According to r2SCAN, diffusion of interstitial Fe in Mo2N (I41/amd) has a Bader charge on Fe at the saddle point of 0.04 e, a m_Fe at the TS of 1.01 μB, a defect relaxation volume in the saddle-point configuration of 14.5 Å³, a nearest iron-nitrogen distance at the transition state of 2.02 Å and a nearest iron-molybdenum distance at the transition state of 2.12 Å. According to r2SCAN, Fe migration by the interstitial mechanism in CoSi2 (Fm-3m) has a net atomic charge of Fe from Bader analysis, lowest-energy state of -0.09 e, a μ(Fe) in the lowest-energy state of 0 μB, a relaxation volume Ω_rel of the lowest-energy state of 2.6 Å³, a closest Fe-Si contact in the lowest-energy structure of 2.39 Å and a closest Fe-Co contact in the lowest-energy structure of 2.60 Å. At the r2SCAN level, diffusion of interstitial Fe in Ni3Si (Pm-3m) shows a net atomic charge of Fe from Bader analysis, lowest-energy state of 0.46 e, a μ(Fe) in the lowest-energy state of 2.79 μB, a relaxation volume Ω_rel of the lowest-energy state of 21.2 Å³, a closest Fe-Ni contact in the lowest-energy structure of 2.32 Å and a closest Fe-Si contact in the lowest-energy structure of 2.56 Å. At the r2SCAN level, Fe migration by the vacancy mechanism in WC (P-6m2) (on W's site, paired with a vacancy of W) shows a Bader charge on Fe at the saddle point of 0.87 e, a m_Fe at the TS of 2.32 μB, a defect relaxation volume in the saddle-point configuration of -2.2 Å³, a nearest iron-carbon distance at the transition state of 2.19 Å and a nearest iron-tungsten distance at the transition state of 2.82 Å. According to r2SCAN, vacancy-mediated migration of Fe in TiTaN2 (I41/amd) (alloy with ordered site occupancy, diffusing atom at a N lattice site, forming a pair with a missing N atom) has a net atomic charge of Fe from Bader analysis, lowest-energy state of -1.50 e, a μ(Fe) in the lowest-energy state of 0 μB, a relaxation volume Ω_rel of the lowest-energy state of 7.4 Å³, a closest Fe-Ti contact in the lowest-energy structure of 2.15 Å and a closest Fe-Ta contact in the lowest-energy structure of 2.25 Å. According to r2SCAN, diffusion of interstitial Fe in Ti2CN (I41/amd) (ordered alloy) has a Bader charge on Fe at the saddle point of 0.29 e, a m_Fe at the TS of 0 μB, a defect relaxation volume in the saddle-point configuration of 15.9 Å³, a nearest iron-nitrogen distance at the transition state of 1.80 Å, a nearest iron-carbon distance at the transition state of 1.81 Å and a nearest iron-titanium distance at the transition state of 1.85 Å. According to r2SCAN, interstitial Fe in Ta4N3 (I4/mmm) (vacancy-ordered rock-salt structure) has a Fe Bader charge of -1.35 e, a Fe magnetic moment of 0 μB, an Ω_rel of 11.4 Å³ and a d_min(Fe-Ta) of 2.19 Å. At the r2SCAN level, diffusion of interstitial Fe in TaB2 (P6/mmm) shows a Bader charge on Fe at the saddle point of -0.34 e, a m_Fe at the TS of 0 μB, a defect relaxation volume in the saddle-point configuration of 17.7 Å³, a nearest iron-boron distance at the transition state of 1.94 Å and a nearest iron-tantalum distance at the transition state of 2.00 Å. At the r2SCAN level, diffusion of interstitial Fe in NbSi2 (P6222) shows a Bader charge on Fe at the saddle point of -0.59 e, a m_Fe at the TS of 1.83 μB, a defect relaxation volume in the saddle-point configuration of 15.8 Å³, a nearest iron-silicon distance at the transition state of 2.10 Å and a nearest iron-niobium distance at the transition state of 2.38 Å. According to r2SCAN, cleavage through a sheet of Fe on Ir sites in the (111) plane of Ir (Fm-3m) (3.91 Fe per nm² or 1 per 4 primitive cells of the plane, neutral cell, cut between atomic planes 2.22 Å apart, with Fe on the relaxed surface after cleaving) has a Fe Bader charge of 0.86 e, a d_min(Fe-Ir) of 2.703 Å, a signed perpendicular distance Δz of Fe above the outermost atom of the host of 0.06 Å and a Fe magnetic moment of 3.38 μB.